First-principles data

sigma 9 asymmetric [1-10] tilt boundary between the (771) and (-5-57) faces of two fcc Ir grains / PBEsol + Landauer transport (remark: the same calculation in r2SCAN missed its lab check) / Sharvin-corrected specific resistance: 0.583 fΩ m² / mean electron reflectivity seen from the (771) grain: 54.6 % / mean electron reflectivity seen from the (-5-57) grain: 52.7 % / Landauer G/A: 0.9190 ×10¹⁵ S/m²
gas-phase reaction RuF5 + SiH4 → RuHF4 + SiH3F / transition-state theory on ωB97M-V//PBE0-D3(BJ) (remark: not checked against measurements; the reactants first form a complex; oxidative addition wasn't searched) / decadic logarithm of the rate per molecule (s⁻¹) at T = 400 °C with 100 Pa of the co-reactant: 6.3
pristine GaAs (110) facet, C atom (bonded to 3 H and C) of intact adsorbed acetic acid, areal coverage of 0.74 per square nanometer / r2SCAN ΔSCF on r2SCAN+rVV10 geometries (remark: its lab check passed, but had no case like this) / C 1s core-electron binding energy (CEBE) from the adsorbate-free substrate's vacuum level on a scale anchored to one measured line: 290.87 eV
SiH overlayer on Mo(110), 1.12 nm² surface supercell / rev-vdW-DF2 / average formation energy per adsorbate at a coverage of 0.9 nm⁻², relative to gas-phase SiH$_{4}$ and H$_{2}$: -1.50 eV / average formation energy per adsorbate at a coverage of 2.7 nm⁻², relative to gas-phase SiH$_{4}$ and H$_{2}$: -1.55 eV / average formation energy per adsorbate at a coverage of 5.3 nm⁻², relative to gas-phase SiH$_{4}$ and H$_{2}$: -1.56 eV / average formation energy per adsorbate at a coverage of 8.0 nm⁻², relative to gas-phase SiH$_{4}$ and H$_{2}$: -1.55 eV / average formation energy per adsorbate at a coverage of 10.7 nm⁻², relative to gas-phase SiH$_{4}$ and H$_{2}$: -1.44 eV / average formation energy per adsorbate at a coverage of 12.5 nm⁻², relative to gas-phase SiH$_{4}$ and H$_{2}$: -1.28 eV
pristine (001) facet of monoclinic-phase WO$_{3}$, ordered monolayer of the thiol C10H5F17S (R-SH → RS* + H*, R = 1H,1H,2H,2H-perfluorodecyl, H* on a surface anion), grafting density 1.84 molecules/nm², 1 per simulation cell / rev-vdW-DF2 (remark: this kind of calculation missed its lab check; such changes were mostly too negative; protons moved, so the layer isn't quite the equation's product) / coating-induced vacuum level shift without band bending: -0.51 eV
the reaction SiF* + H* → HF* + Si* on Ru/Si-terminated CsCl-type RuSi(110) / r2SCAN+rVV10//rev-vdW-DF2 (remark: not checked against measurements) / ΔE of reaction with adsorbates at infinite separation: 2.02 eV
P42/nmc tetragonal ZrO$_{2}$, Pb on 3.12% of cation sites, compensating O vacancies on 1.56% of O sites, fully relaxed Zr$_{31}$PbO$_{63}$ supercell, one special quasi-random structure / r2SCAN (remark: the same calculation in r2SCAN+rVV10 missed its lab check; functionals disagree widely) / mean static dielectric constant at fixed strain: 85.2 / smallest principal component of the clamped static dielectric tensor: 19.8 / second-largest principal static permittivity at constant strain: 115.1 / maximum principal value of the clamped static dielectric tensor (constant strain): 120.6
beta-Si3N4 [P63/m], interstitial C, net spin 1 μB at charge +1 and 2 μB at charge 0, in a metastable form at charge +1 / DD-r2SCAN (remark: one vibration describes it poorly; from an extrapolated curve; such values missed their lab check) / Huang–Rhys factor for lattice relaxation after the charge-state change 0 → +1, evaluated in charge state +1: 19
SnS-structured monolayer GeSe, at +1% biaxial strain, uniform polarization reversal at fixed lattice, s is the path length over all atoms / r2SCAN+rVV10 (remark: not checked against measurements) / metal polar displacement (armchair, s = 0.19 Å): 0.52 Å / metal polar displacement (armchair, s = 0.42 Å): 0.37 Å / metal polar displacement (armchair, s = 0.64 Å): 0.22 Å / metal polar displacement (armchair, s = 0.94 Å): 0.04 Å / metal polar displacement (armchair, s = 1.18 Å): 0.00 Å
P21/c ZrO$_{2}$ containing clusters of neighboring substitutional Si atoms at an overall cation fraction of 12.5%, fully relaxed Zr$_{28}$Si$_{4}$O$_{64}$ supercell / r2SCAN+rVV10 (remark: the monoclinic phase is strongly distorted) / effective coordination number around Si: 5.0 / average bond length of Si: 1.734 Å / effective coordination number around Zr: 6.4 / average bond length of Zr: 2.129 Å / effective coordination number around O: 2.9 / average bond length of O: 2.045 Å
monoclinic HfO2 [P21/c], S on O's site, on the O site with 3 Hf neighbours at a mean 2.08 Å, net spin 0 μB at charge +2 and 1 μB at charge +1 / DD-r2SCAN (remark: it has rearranged away from the named sites; a lower electronic state was found; one charge is never the lowest (negative U); such values missed their lab check) / emission linewidth at 0 K for electron capture by the +2 charge state: 0.60 eV
free pair of neutral beryllium and chlorine atoms, collision treated classically, repulsive wall only, lowest state found, as a function of relative translational energy / scalar-relativistic LDA (remark: not checked against measurements) / momentum transfer cross-section σ$_{mt}$ at a collision energy of 100 eV: 1.78 Å² / momentum transfer cross-section σ$_{mt}$ at a collision energy of 300 eV: 0.830 Å² / momentum transfer cross-section σ$_{mt}$ at a collision energy of 1000 eV: 0.324 Å² / momentum transfer cross-section σ$_{mt}$ at a collision energy of 3000 eV: 0.110 Å²
La2Ni2In [P4/mbm], r2SCAN structure / r2SCAN + SOC + Boltzmann transport with a constant relaxation time (remark: the same calculation in r2SCAN missed its lab check on Hall coefficients for a constant mean free path; the mean Hall coefficient's sign depends on the scattering that is assumed) / initial slope dρ_H/dB of the ordinary Hall resistivity for B ∥ a at 295 K (negative if electron-like): -0.064 ×10⁻¹⁰ m³/C / ordinary Hall resistivity per unit field ρ$_{H}$/B at 295 K for weak B along c (negative for electron-like conduction): -0.988 ×10⁻¹⁰ m³/C / ordinary ⟨R$_{H}$⟩ (295 K, B → 0, orientation average): -0.372 ×10⁻¹⁰ m³/C
t-HfO$_{2}$ (space group P42/nmc) with 50% Zr placed in adjacent cation planes in turn, the planes perpendicular to c of the polar phase, fully relaxed Hf$_{16}$Zr$_{16}$O$_{64}$ supercell / HSE06 (remark: the same calculation in r2SCAN+rVV10 missed its lab check; functionals disagree widely) / mean static dielectric constant at fixed strain: 63.2 / smallest principal component of the clamped static dielectric tensor: 17.7 / second-largest principal static permittivity at constant strain: 84.9 / maximum principal value of the clamped static dielectric tensor (constant strain): 86.9
low-density amorphous InGaZnO$_{4}$ (5.24 g/cm³), O atom (bonded to 1 In and 2 Zn; to 1 In, 1 Ga and 2 Zn without the defect; 3.12 Å from the defect) at an O vacancy (charge 0; the missing O was bonded to 1 In, 2 Ga and 1 Zn; nearest metals Zn at 1.7 Å, Ga at 1.8 Å, Ga at 1.9 Å, In at 2.5 Å and Zn at 3.7 Å) / r2SCAN (remark: such values missed their lab check; a learned potential made the glass) / ¹⁷O quadrupole coupling C_Q (eQV_zz/h): 4.94 MHz / asymmetry parameter η of the electric field gradient tensor: 0.18
gas-phase reaction ZrCp(NEt2)3 → ZrCp(NEt2)2 + NEt2 / a collision-limit estimate on ωB97M-V//PBE0-D3(BJ) (remark: not checked against measurements) / log10 of an upper bound on the high-pressure rate constant in s⁻¹ at 200 °C: -16.0 / log10 of an upper bound on the high-pressure rate constant in s⁻¹ at 300 °C: -9.6 / log10 of an upper bound on the high-pressure rate constant in s⁻¹ at 400 °C: -5.0
tetragonal ZrO$_{2}$ (P42/nmc) whose cation sites are 3.12% Al and 3.12% Gd and whose O sites are 1.56% vacant for charge compensation, fully relaxed Zr$_{30}$AlGdO$_{63}$ supercell, one special quasi-random structure / r2SCAN (remark: not checked against measurements) / smallest of the three pseudocubic lattice parameters: 5.098 Å / second-longest pseudocubic lattice parameter: 5.098 Å / longest cell edge in the pseudocubic setting: 5.221 Å
α-quartz SiO2(10-10) with 7.6 vicinal silanols per nm², surface O atom (bonded to H and Si, and to Hf of the adsorbate; donating an H bond to Cl; level with the adsorbate-free surface's top heavy atom; one of 2 alike) beside the adsorbed product of the step O-H* + HfCl4 → O-HfCl3* + HCl, areal coverage of 0.76 per square nanometer / PBEsol ΔSCF on r2SCAN+rVV10 geometries (remark: its lab check passed, but had no case like this; the product may have lower forms) / O 1s core-electron binding energy (CEBE) from the adsorbate-free substrate's vacuum level on a scale anchored to one measured line: 538.84 eV / oxygen 1s core-electron binding energy shift (ΔCEBE) from the same level in the substrate: 0.76 eV
the reaction cyclo[CH2CH2CHCHCH]* → CpH* + H* on Si-terminated C54-TiSi2(111) / harmonic transition-state theory on r2SCAN+rVV10//rev-vdW-DF2 (remark: the same calculation in rev-vdW-DF2 missed its lab check on barriers) / log₁₀ of the forward rate constant k$_{f}$ (s⁻¹) at 200 °C: 5.8 / log₁₀ of the forward rate constant k$_{f}$ (s⁻¹) at 300 °C: 7.0 / log₁₀ of the forward rate constant k$_{f}$ (s⁻¹) at 400 °C: 7.9 / log10 of the reverse rate coefficient in s⁻¹ per surface site at 300 °C, for unit coverages of the reacting species: 9.5
NH$_{2}$/NH$_{3}$-terminated AlN(0001), with NH$_{2}$ on 3/4 and NH$_{3}$ on 1/4 of the topmost Al atoms, reaction N-H* + MoO2Cl2 → N-MoOCl2(OH)*, 1.00 nm² supercell, gas pressure 10 Pa / transition-state theory on ωB97M-V//r2SCAN+rVV10 (remark: r2SCAN+rVV10 missed its lab check on sticking probabilities; a higher saddle may lie on the way; includes a surface proton's move; other bonds change too; the polar slab has an unscreened field; with estimated vibrations) / log10 of the rate constant from the adsorbed state in s⁻¹ at 250 °C: 8.6
Al(CH$_{3}$)$_{2}$ adsorbed on the Al/Ni-terminated (110) surface of NiAl precovered with Al at 12.8 nm⁻², 0.94 nm² surface supercell / rev-vdW-DF2 (remark: an adsorbed state may be short-lived) / nearest-neighbour distance from adsorbate Al to surface Al: 2.73 Å / d(Al–C) in the adsorbate: 1.97 Å / d(C–H) in the adsorbate: 1.10 Å
free-standing ZrO$_{2}$ slab (parent phase: polar orthorhombic Pca21, orientation: (101), cation layers: 12), polar c axis, 37 Å² surface cell with 3 H$_{2}$O adsorbed per face and 1 H⁺ moved from the P+ face to the P− face / r2SCAN+rVV10 (remark: not checked against measurements) / d_7,8 (cation layers numbered from the P+ surface): 1.829 Å / d_8,9 (cation layers numbered from the P+ surface): 1.829 Å / d_9,10 (cation layers numbered from the P+ surface): 1.836 Å / d_10,11 (cation layers numbered from the P+ surface): 1.825 Å / d_11,12 (cation layers numbered from the P+ surface): 1.817 Å
polar orthorhombic (Pca21) ZrO$_{2}$ with Y on 6.25% of the cation sites and compensating vacancies on 1.56% of the O sites, in-plane lattice fixed to the polar phase's (111) plane at +1% biaxial strain, most stable orientation of this phase, one Zr$_{30}$Y$_{2}$O$_{63}$ special quasirandom structure / r2SCAN+rVV10 (remark: not checked against measurements) / energy difference from the polar Pca2_1 film, E − E$_{film}$(Pca2_1): 0.0 meV per formula unit
gaseous Se(OH)(OiPr)⁻, doublet, anion of: hydroxo(isopropoxo)selenium / ωB97X-D3(BJ) / zero-point vibrational energy: 2.988 eV
TiN(100) (clean surface), reaction thiophene → C4H3S* + H* (by C-H scission, with the H going to the surface's N), 1.16 nm² surface unit cell / r2SCAN+rVV10 (remark: its electronic state is in doubt) / d$_{TS}$(H–N) of the bond formed in the reaction: 1.29 Å / d$_{TS}$(C–H) of the bond cleaved in the reaction: 1.43 Å / lower limit of the transition-state imaginary frequency: 1231 1/cm
gaseous SbF⁺, doublet, cation of: antimony monofluoride / ωB97X-D3(BJ) / distance between Sb and F: 1.848 Å
C7 Lu4 [P2$_{1}$/c], r2SCAN-relaxed structure, a < c < b / r2SCAN + Boltzmann transport with a constant mean free path (remark: not checked against measurements; its Fermi surface is small, so slight doping could change this greatly; it has a gap, or nearly one, in some functional, so may be no metal) / three-axis average of the transverse orbital MR at a field-mean free path product of 100 T nm: 2.1 % / three-axis average of the transverse orbital MR at a field-mean free path product of 1000 T nm: 130 % / longitudinal orbital MR ratio [ρ(B) − ρ(0)]/ρ(0) at Bℓ = 100 T nm, three-axis mean: 0.33 % / longitudinal orbital MR ratio [ρ(B) − ρ(0)]/ρ(0) at Bℓ = 1000 T nm, three-axis mean: 2.4 %
N$_{2}$O on clean Si$_{0.5}$Ge$_{0.5}$(100)-p(2×2) with buckled dimers, coverage 0.82 per nm², reacted: split into N2 (unbound) and O (on Si), 1 N-O bond opened / r2SCAN+rVV10 (remark: this method missed its lab check; one random arrangement of the alloy; other products may be lower) / adsorption energy with surface reaction, referenced to the gas-phase molecule (exothermic negative): -4.37 eV
TiB [Pnma], r2SCAN structure, axes b < c < a / PBEsol + Boltzmann transport with a constant mean free path (remark: the same calculation in r2SCAN missed its lab check; so anisotropic that a polycrystal's value can lie far from the mean) / 1/(e·abs(mean R$_{H}$)) at 295 K: 7.18 ×10²² cm⁻³ / carrier Hall mobility normalised to a mean free path of 1 nm at 295 K: 0.832 cm²/(V s)
dissociation of adsorbed SiClF$_{2}$ into adsorbed SiClF and an adsorbed F atom on Si-terminated MnP-type RhSi(011) (axes b < a < c) / RPBE//rev-vdW-DF2 / energy barrier for the surface reaction from the adsorbed initial state: 0.29 eV
Si(100)-(2×1), with one OH and one H on each dimer, and every OH on the same side of the row, surface O atom (bonded to H and Si; level with the surface's top heavy atom; one of 4 alike) / PBEsol ΔSCF on r2SCAN+rVV10 geometries / vacuum-referenced O 1s core-level binding energy calibrated against one experimental peak: 536.57 eV
polar orthorhombic (Pca21) HfO2 with La on 6.25% of the cation sites, Gd on 6.25% of the cation sites and compensating vacancies on 3.12% of the O sites, stress-free, one quasi-random Hf28La2Gd2O62 cell, single domain, axis 1 the long one and 3 along the polarization as counted from fluorite / r2SCAN (remark: not checked against measurements) / d$_{33}$: -1.1 pm/V / d$_{31}$: 0.0 pm/V / d$_{32}$: -2.1 pm/V / d$_{15}$: 0.4 pm/V / d$_{24}$: 11.8 pm/V / d33,f (clamped film, along c): -1.82 pm/V